Calculated properties

HfZrCl8 (space group P-1), -3.6% biaxial strain in the (100) plane by optB88-vdW -> computed VBM–CBM gap 3.3 eV
ordered ZrS0.75Se1.25 (space group P3m1, trigonal), in the Pt4S3Se5 lattice by PBE -> computed VBM–CBM gap 0.0 eV
B12 C2 Ge1 (space group Cm, monoclinic), +2.4% strain along [001], no Poisson relaxation by HSE06@PBE -> computed VBM–CBM gap 3.0 eV
anti-Ruddlesden–Popper Ca4As2O (space group I4/mmm, tetragonal) by HSE06 -> computed VBM–CBM gap 1.9 eV
K2 Se4 Zn1 Zr1 (space group F-43m, cubic) by revTPSS -> computed VBM–CBM gap 1.7 eV
Mo1 S1 Te1 (space group Cm, monoclinic), [001] axis strained uniaxially by +4.5% by r2SCAN -> computed VBM–CBM gap 0.5 eV
Mn3 Ni3 Sn2 (space group Pm, monoclinic), [100] axis strained uniaxially by +2.4% by r2SCAN -> computed VBM–CBM gap 0.0 eV
θ-alumina, [010] axis strained uniaxially by -0.8% by BLYP+D3(BJ) -> computed VBM–CBM gap 5.1 eV [experiment: unstrained Al2O3 (θ, C2/m): band gap 7.4 eV]